Task: estimate the G0W0 from r²SCAN result for hexagonal InGaO3 in P63/mmc.
Answer: electron energy at the onset of rapid impact ionization from G0W0 11.69 eV, theoretical G₀W₀ QP energy gap taken as input to the ionization rates 3.69 eV, onset energy of fast impact ionization for holes (G0W0) 11.6 eV and one-shot GW lifetime of electrons 15 eV above the bottom of the conduction band 3.56 fs
As measured, InGaO3 (β-Ga2O3 type, C2/m) has a band gap of 3.3 eV (approximate).

Q: What does hybrid DFT (HSE06) give for monoclinic Ni2V4O9 in Cc (remark: without scattering by spins)?
A: The κ_ph(300 K) along a from HSE06 Boltzmann transport calculations is 9.49 W/(m·K), the lattice thermal conductivity along the b axis at 300 K from the Boltzmann transport equation with HSE06 is 8.74 W/(m·K), the HSE06 κ_ph(300 K) along the crystallographic c axis from the Peierls–Boltzmann equation is 7.28 W/(m·K), the average isotopically pure lattice thermal conductivity at 300 K (BTE, HSE06) is 8.57 W/(m·K) and the lattice contribution to the thermal conductivity at 300 K, maximum over all directions (Boltzmann transport, HSE06) is 9.67 W/(m·K).

Q: What does r²SCAN+rVV10 give for tetragonal MgCdZn2Te4(1 1 0) in I-4?
A: The specific surface energy is 0.43 J/m^2.

Q: What does DFT (r2SCAN) give for β-Ca2SiO4 in P21/c?
A: The κ_lat along the a axis at 300 K from the phonon Boltzmann equation in r2SCAN is 2.60 W/(m·K), the lattice contribution to the thermal conductivity along b at 300 K (Boltzmann transport, r2SCAN meta-GGA) is 3.40 W/(m·K), the phonon thermal conductivity along the c axis at 300 K from r2SCAN Boltzmann transport calculations is 2.64 W/(m·K), the Λ at κ_cum/κ_L = 0.5 (r2SCAN phonon BTE, 300 K) is 12.8 nm, the r2SCAN-BTE orientationally averaged lattice thermal conductivity at 300 K in the isotopically pure limit is 2.91 W/(m·K) and the Γ_4ph/Γ_total of heat-carrying phonons at 300 K (r2SCAN, BTE) is 11.9 %.

Task: estimate the r²SCAN+rVV10 result for monoclinic CdSbS2Br in C2/m.
Answer: largest principal value of the r2SCAN BTE lattice thermal conductivity tensor at 300 K 1.65 W/(m·K)

Task: estimate the Boltzmann equation in r²SCAN+rVV10, with Ag's mass set to 63.5 result for tetragonal AgZn2AlTe4 in I-42m (temperature: 300, mass of: Ag, mass: 63.5).
Answer: average lattice thermal conductivity at 300 K (BTE, r2SCAN) with the atomic mass of one element changed 5.95 W/(m·K), largest principal value of the r2SCAN BTE lattice thermal conductivity tensor at 300 K with the mass of one element artificially altered 6.08 W/(m·K), smallest principal component of the lattice thermal conductivity tensor at 300 K from the Boltzmann transport equation with r²SCAN and a modified mass for one element 5.69 W/(m·K), ratio of κ_ph along the most conductive direction to that along the least conductive at 300 K with one element assigned a different mass (Boltzmann transport, r²SCAN meta-GGA) 1.07, r2SCAN BTE isotope-pure κ_ph at T = 300 K, averaged over directions, with one element assigned a different mass 6.04 W/(m·K) and mean fractional linewidth ⟨Γ/ω⟩ at T = 300 K from the phonon BTE (r2SCAN, one element assigned a different mass) 1.37 %

Q: What does r²SCAN+U give for triclinic LiCrMo2O8(0 1 -1) in P-1?
A: The specific surface energy is 0.48 J/m^2.

Task: estimate the Boltzmann equation in r²SCAN+U result for tetragonal CaMg6MnO8 in P4/mmm.
Answer: mean relative phonon linewidth at 300 K (BTE, r2SCAN+U) 2.15 %